Calculated properties

r2SCAN+rVV10 run on Ca₂MgBi₂ (Cmc2₁, orthorhombic) finished: hole mass (along c) = 0.11 m_e, hole mass (along b) = 0.63 m_e, hole mass (along a) = 0.71 m_e
r2SCAN+rVV10 run on K2NaBAs2 (C2/m) finished: hole mass (along b) = 0.65 m_e, hole mass (at 12° from the normal to the bc plane) = 3.3 m_e, hole mass (at 12° from c) = 9.3 m_e
r2SCAN+rVV10 run on TlBiSe₂ (R3̄m, rhombohedral) finished: hole mass (in the ab plane) = 0.17 m_e, hole mass (along c) = 0.19 m_e
r2SCAN+U+rVV10 run on RbTi2Cl7 (P21/m) finished: hole mass (along b) = 44 m_e
r2SCAN run on Nd4Cu(TeO3)5Cl3 (C2) finished: hole mass (along b) = 6.7 m_e
r2SCAN+rVV10 run on BaAu₂Te₂ (Pnma, orthorhombic) finished: hole mass (along b) = 0.22 m_e, hole mass (along a) = 1.3 m_e, hole mass (along c) = 2.0 m_e
r2SCAN run on RbPaWO₆ (Imma, orthorhombic) finished: hole mass (along b) = 4.3 m_e, hole mass (along c) = 4.3 m_e, hole mass (along a) = 6.4 m_e
r2SCAN+rVV10 run on Cs₂TiI₂Br₄ (I4/mmm, tetragonal) finished: hole mass (in the ab plane) = 1.8 m_e, hole mass (along c) = 0.78 m_e
r2SCAN+rVV10 run on KNa₄Br₅ (C2/m, monoclinic) finished: hole mass (along b) = 2.6 m_e, hole mass (at 6° from the normal to the ab plane) = 2.9 m_e, hole mass (at 6° from a) = 3.0 m_e
r2SCAN run on Er(HSO4)3 (P21/c) finished: hole mass (at 6° from a) = 19 m_e, hole mass (along b) = 32 m_e
r2SCAN run on NiSiSe (Pca21) finished: hole mass (along b) = 0.26 m_e, hole mass (along a) = 0.38 m_e, hole mass (along c) = 0.59 m_e
r2SCAN+rVV10 run on C₃H₁₄AgClN₆OS₃ (P1̄, triclinic) finished: hole mass (along a) = 1.8 m_e